DFT results

DFT-PBEsol predicts that Pt5Ni3 (P4/mmm, #123) (magnetic moments reversed on every other (110) plane) has an average volume per atom of 13.3 Å^3/atom. HSE06+D3(BJ) predicts that TiMo2S2Se4 (P3m1, #156) (under uniaxial strain of -2% in the [1-100] direction) has a calculated bandgap energy of 0.00 eV. DFT-r2SCAN predicts that NiVO4 (P2/c) has a length of lattice vector a of 4.311 Å, a length of lattice vector b of 5.373 Å, a c of 4.793 Å, a density of 5.194 g cm⁻³, an avg. NN distance rNN of 1.825 Å and a conventional unit cell angle β of 90.91 deg. DFT-r2SCAN gives ZrSiSe4 (I41/amd) a bulk modulus of 71 GPa.